First-principles data

Crystal  Space group  Functional  Remark  Mixing energy relative to NaBaAgSnS₄ and NaBaAgSnTe₄ in the I4̄ structure [meV/atom]
triclinic NaBaAgSnTe₃S  P1  LDA  doubtful: it includes the strain energy of another functional's geometry  11.19